Computed values

We ran DFT-LDA on a (0 0 1) slab of tetragonal W₃Si₄ in I4/mmm and found that its surface formation energy is 2.78 J m⁻².
We ran G₀W₀@r2SCAN, with the vacuum from r2SCAN on a (1 1 0) slab of zinc-blende magnesium monosulfide and found that its G0W0 electron affinity is 2.59 eV and its ionisation energy of the most stable surface (G₀W₀) is 8.16 eV.